Within PBE0-D3(BJ), the gas-phase reaction HfCl4(PMe3) → HfCl4 + PMe3 is found to have a Hf-P bond distance to the departing ligand in the reactant complex of 2.771 Å, a summed Wiberg-Mayer bond order to the departing ligand of 0.43, a k$_{rel}$ (relaxed force constant) of the bond undergoing dissociation of 86 N/m, a total Bader charge of the departing ligand in the reactant complex of 0.15 e and an electronic dissociation energy with fragments kept at their geometries in the reactant of 152 kJ/mol.